Relaxed structures from a DFT study of Ga on Mg's site next to Ti on Mg's site in MgO (Fm-3m)

They can include metastable forms, forms that only their symmetry keeps from distorting, and reference structures, such as a clean host or a free molecule. Many lattices were held, and may come from another functional. Learned potentials proposed many of the starting structures, and made any amorphous part.

A supercell with the defect (1 Ga, 78 Mg, 80 O and 1 Ti atoms, charge -1, net moment 2 μB), relaxed in HSE06:
160
Lattice="4.2038 8.4076 -8.4076 8.4076 8.4076 4.2038 8.4076 -8.4076 4.2038" pbc="T T T"
Mg 4.217 6.306 -6.325
O 6.318 6.305 -6.295
Mg 8.405 6.302 -6.304
Mg 6.304 8.411 -6.281
O 8.41 8.408 -6.295
Mg 10.466 2.117 -4.204
O 8.336 2.158 -4.205
Mg 4.196 4.209 -4.202
O 6.292 4.216 -4.2
Mg 8.389 4.21 -4.206
O 10.501 4.209 -4.204
O 4.211 6.298 -4.179
Mg 6.298 6.309 -4.199
O 8.408 6.304 -4.202
Mg 10.505 6.301 -4.206
O 6.329 8.412 -4.174
Mg 8.407 8.407 -4.2
O 10.508 8.402 -4.206
O 8.409 10.514 -4.205
Mg 10.5 10.503 -4.207
O 10.508 12.589 -4.208
Mg 6.289 -0.001 -2.088
O 8.359 0.003 -2.072
Mg 10.506 0.015 -2.122
O 2.107 2.109 -2.102
Mg 4.199 2.103 -2.098
O 6.289 2.103 -2.097
Mg 8.394 2.098 -2.108
O 10.507 2.115 -2.092
Mg 12.614 2.102 -2.08
O 14.722 2.113 -2.098
O 4.201 4.202 -2.097
Mg 6.302 4.204 -2.1
O 8.405 4.203 -2.102
Mg 10.508 4.201 -2.1
O 12.613 4.209 -2.096
Mg 14.719 4.209 -2.101
O 6.31 6.306 -2.101
Mg 8.411 6.297 -2.106
O 10.514 6.301 -2.11
Mg 12.61 6.301 -2.102
O 14.707 6.304 -2.106
Mg 6.311 8.413 -2.102
O 8.418 8.409 -2.113
Mg 10.517 8.405 -2.11
O 12.611 8.4 -2.112
Mg 14.701 8.403 -2.12
Mg 8.414 10.526 -2.111
O 10.511 10.507 -2.11
Mg 12.607 10.497 -2.091
O 14.702 10.499 -2.104
Mg 16.807 10.505 -2.098
Mg 10.523 12.631 -2.111
O 12.612 12.571 -2.071
Mg 14.708 12.603 -2.107
O 12.652 0.042 -1.922
Mg 8.414 8.409 -0.054
O 10.509 -4.204 0.007
Mg 6.306 -2.106 -0.001
O 8.399 -2.102 0.007
Mg 10.517 -2.092 0.012
O 2.162 0.008 0.002
Mg 4.214 -0.002 0.006
O 6.293 -0.002 0.01
Mg 8.402 -0.003 -0.003
O 10.493 0.01 0.022
Mg 2.108 2.111 0.002
O 4.207 2.109 0.005
Mg 6.303 2.107 0.002
O 8.401 2.096 -0.007
Mg 10.509 2.099 0.002
O 12.615 2.126 0.028
Mg 14.716 2.107 0.005
Mg 4.211 4.211 0.004
O 6.304 4.2 -0.008
Mg 8.408 4.2 -0.004
O 10.513 4.201 -0.001
Mg 12.61 4.204 0.006
O 14.716 4.206 -0.001
Mg 16.831 4.223 -0.004
Mg 6.32 6.315 -0.015
O 8.423 6.292 -0.025
Mg 10.508 6.302 -0.004
O 12.611 6.301 -0.002
Mg 14.704 6.296 -0.001
O 16.79 6.306 -0.004
Ti 19.062 6.452 -0.002
O 10.535 8.408 -0.031
Mg 12.606 8.404 -0.002
O 14.676 8.408 -0.002
Mg 16.69 8.428 -0.002
Ga 21.004 8.392 0.001
O 18.583 8.556 0
Mg 10.508 10.514 -0.008
O 12.605 10.505 0.007
Mg 14.688 10.53 0.001
Mg 12.611 0.003 0.052
O 8.45 8.449 1.919
O 6.319 6.318 2.011
O 4.205 -4.203 2.102
Mg 6.305 -4.206 2.099
O 8.407 -4.197 2.096
Mg 10.509 -4.203 2.101
O 6.302 -2.104 2.104
Mg 8.405 -2.104 2.097
O 10.506 -2.102 2.105
Mg 12.614 -2.107 2.107
Mg 6.3 -0.003 2.103
O 8.397 -0.006 2.101
Mg 10.503 -0.001 2.102
O 12.611 0.001 2.109
Mg 4.207 2.109 2.104
O 6.303 2.096 2.101
Mg 8.405 2.088 2.083
O 10.51 2.091 2.101
Mg 12.615 2.109 2.107
O 14.72 2.11 2.099
O 4.211 4.212 2.101
Mg 6.32 4.221 2.105
O 8.412 4.16 2.067
Mg 10.507 4.193 2.105
O 12.617 4.206 2.102
Mg 14.719 4.21 2.099
O 16.822 4.219 2.094
Mg 8.424 6.304 2.119
O 10.524 6.302 2.092
Mg 12.61 6.303 2.103
O 14.706 6.306 2.103
Mg 16.829 6.321 2.093
Mg 10.507 8.409 2.081
O 12.611 8.406 2.102
O 18.927 6.319 2.189
O 8.416 -6.241 4.205
Mg 8.406 -4.189 4.204
O 10.516 -4.195 4.205
O 8.405 -2.103 4.201
Mg 10.515 -2.103 4.202
O 12.609 -2.103 4.194
Mg 8.404 -0.009 4.197
O 10.502 -0.008 4.191
Mg 12.619 -0.005 4.201
O 14.709 0.01 4.178
O 8.408 2.065 4.199
Mg 10.529 2.08 4.201
O 12.625 2.09 4.2
Mg 14.722 2.099 4.198
O 16.821 2.13 4.172
Mg 8.427 4.081 4.201
O 10.567 4.134 4.203
Mg 12.622 4.188 4.205
O 14.715 4.206 4.201
Mg 16.822 4.213 4.195
O 8.556 5.975 4.203
Mg 10.525 6.261 4.204
O 12.617 6.297 4.207
Mg 12.629 -2.089 6.309
O 12.569 0.002 6.27
Mg 14.716 0.014 6.324
O 14.714 2.115 6.295
Mg 16.818 2.102 6.283
